DFT results

CaCu₄As₃ [P4/mmm]; r²SCAN; magnetization M: 0.0 Bohr magnetons per atom